compound  space group  method  remark  enthalpy of mixing ΔH_mix with respect to pure Im-3m molybdenum and Im-3m iron [meV/atom]
Fe3Mo  Fm-3m  DFT (PBE)  doubtful  59.03